With r²SCAN, we obtain for orthorhombic Tb3P2S (space group Immm, #71) a bulk modulus of 95 GPa.
Calculations on orthorhombic Cu4Sr3Ge4 (space group Immm, #71) with r²SCAN yield a bulk modulus of 68 GPa.
With r2SCAN+U, we obtain for CuTiO3 (space group P-1) a bulk modulus of 143 GPa.
With r²SCAN, we obtain for hexagonal Zr3GaN2 (space group P63/mmc, #194) a bulk modulus of 181 GPa.
With r²SCAN, we obtain for orthorhombic PtSc4Te (space group Pnma, #62) a bulk modulus of 81 GPa.
Calculations on rhombohedral ScMg2SbO6 (space group R3, #146) with r²SCAN yield a bulk modulus of 172 GPa.
With r2SCAN+rVV10, we obtain for olivine-type Mg2SiS4 (space group Pnma, #62) a bulk modulus of 62 GPa.
Calculations on La3Bi2Se (space group P-3m1) with r2SCAN+rVV10 yield a bulk modulus of 59 GPa.
With r²SCAN, we obtain for hexagonal TlMgNa2 (space group P63/mmc, #194) a bulk modulus of 19 GPa.
With r²SCAN, we obtain for rhombohedral NiFe3Dy2 (space group R-3m, #166) a bulk modulus of 100 GPa.
Calculations on Mn4FeGa5 (space group P4/mmm) with r²SCAN yield a bulk modulus of 108 GPa.
Calculations on monoclinic AuBiO2 (space group C2/c, #15) with r²SCAN yield a bulk modulus of 18 GPa.
With r²SCAN, we obtain for tetragonal Ni9Mn2Li (space group P4/mmm, #123) a bulk modulus of 173 GPa.
With r2SCAN+rVV10, we obtain for rhombohedral Sc5SbSe4 (space group R-3m, #166) a bulk modulus of 86 GPa.
Calculations on hexagonal SnPtDy (space group P-62m, #189) with r²SCAN yield a bulk modulus of 122 GPa.
Calculations on hexagonal SnRhHf (space group P-62c, #190) with r²SCAN yield a bulk modulus of 162 GPa.
With r²SCAN, we obtain for Li2MoO4 (space group R-3) a bulk modulus of 47 GPa.
Calculations on tetragonal Ni5TiSc4 (space group P4/mmm, #123) with r²SCAN yield a bulk modulus of 125 GPa.
With r²SCAN, we obtain for Cu2FeSnS4 (space group I-42m) a bulk modulus of 76 GPa.
Calculations on monoclinic Zn(N3)2 (zinc azide) (space group P21/c, #14) with r2SCAN+rVV10 yield a bulk modulus of 29 GPa.
With r²SCAN, we obtain for tetragonal Ga2LiAsSe2 (space group I-4m2, #119) a bulk modulus of 48 GPa.
Calculations on orthorhombic InK3Sb2 (space group Ibam, #72) with r²SCAN yield a bulk modulus of 14 GPa.
With r²SCAN, we obtain for Ca3TeO6 (space group P21/c) a bulk modulus of 126 GPa.
Calculations on α-Bi2Pd with r2SCAN+rVV10 yield a bulk modulus of 66 GPa.
With r2SCAN+D4, we obtain for trigonal P (phosphorus) (space group P-3m1, #164) a bulk modulus of 34 GPa. As measured, P (black, Cmce) has a bulk modulus of 30.4 GPa (298 K, isothermal).
With r²SCAN, we obtain for cubic Co3Fe13 (space group Pm-3m, #221) a bulk modulus of 196 GPa.
Calculations on orthorhombic PdNb2 (space group Fmmm, #69) with r²SCAN yield a bulk modulus of 193 GPa.
Calculations on tetragonal Ni2LaGeSb (space group P4/nmm, #129) with r2SCAN+rVV10 yield a bulk modulus of 114 GPa.
Calculations on Mn4Al11 (space group P-1) with r²SCAN yield a bulk modulus of 93 GPa.
With r²SCAN, we obtain for rhombohedral CrNaSe2 (space group R-3m, #166) a bulk modulus of 53 GPa.
With r²SCAN, we obtain for sphalerite (zinc sulfide) a bulk modulus of 79 GPa. As measured, it has a bulk modulus of 75 GPa (zincblende).
With r2SCAN+rVV10, we obtain for orthorhombic Sn2BaNa (space group Pnma, #62) a bulk modulus of 28 GPa.